Na₂FeN₂ [Ibam] was studied in r2SCAN, where its average QTAIM charge of Na equals 0.84 e, its average QTAIM charge of Fe equals 1.24 e and its average QTAIM charge of N equals -1.46 e.

Within r2SCAN, MgGeWO₆ [P-31c] is found to have an average QTAIM charge of Mg of 1.79 e, an average QTAIM charge of Ge of 2.55 e, an average QTAIM charge of W of 3.16 e and an average QTAIM charge of O of -1.25 e.

ordered Hf₀.₅Ti₀.₅Rh [P4/mmm] was studied in r2SCAN, where its average QTAIM charge of Hf equals 1.60 e, its average QTAIM charge of Ti equals 1.42 e and its average QTAIM charge of Rh equals -1.51 e.

Within r2SCAN, Hf2In3 [Fdd2] is found to have an average QTAIM charge of Hf of 1.09 e and an average QTAIM charge of In of -0.72 e.

Within r2SCAN, Sc₃Mo₄ [I4/mmm] is found to have an average QTAIM charge of Sc of 1.21 e and an average QTAIM charge of Mo of -0.91 e.

Y₂Mg₂Ni₁₅ [R-3m] was studied in r2SCAN, where its average QTAIM charge of Y equals 1.72 e, its average QTAIM charge of Mg equals 1.56 e and its average QTAIM charge of Ni equals -0.44 e.

Within r2SCAN, Ag₃PSe₄ [Pmn2₁] is found to have an average QTAIM charge of Ag of 0.34 e, an average QTAIM charge of P of 0.52 e and an average QTAIM charge of Se of -0.39 e.

Cu₂RuGa [P4/mmm] was studied in r2SCAN, where its average QTAIM charge of Cu equals -0.01 e, its average QTAIM charge of Ru equals -0.37 e and its average QTAIM charge of Ga equals 0.38 e.

ZrCo₂Al₅ [I4/mmm] was studied in r2SCAN, where its average QTAIM charge of Zr equals 0.87 e, its average QTAIM charge of Co equals -2.66 e and its average QTAIM charge of Al equals 0.89 e.

Within r2SCAN, Y6PtAg5 [Cmmm] is found to have an average QTAIM charge of Y of 1.62 e, an average QTAIM charge of Pt of -2.33 e and an average QTAIM charge of Ag of -1.48 e.

Within r2SCAN, Ca₄CeN₄ [C2/m] is found to have an average QTAIM charge of Ca of 1.40 e, an average QTAIM charge of Ce of 1.96 e and an average QTAIM charge of N of -1.89 e.

Pb₂NbO₂(SeO₃)₂Br [P2₁] was studied in r2SCAN, where its average QTAIM charge of Pb equals 1.46 e, its average QTAIM charge of Nb equals 2.85 e, its average QTAIM charge of Se equals 2.05 e, its average QTAIM charge of Br equals -0.64 e and its average QTAIM charge of O equals -1.16 e.